When the electron-capture-induced dissociation of vapor-phase In(OH2) into H2O and In⁻ is calculated with ωB97M-V//ωB97X-D3(BJ) (remark: not checked against measurements; an atom's spin-orbit lowering may be too small), the thermochemical threshold Eth(0 K) is -0.12 eV.
We ran CCSD(T)//ωB97X-D3(BJ) on the gas-phase dissociative electron attachment e⁻ + n-C4H10 → C2H5⁻ + C2H5 (parent molecule: butane) (remark: not checked against measurements) and found that its thermochemical threshold Eth(0 K) is 3.93 eV.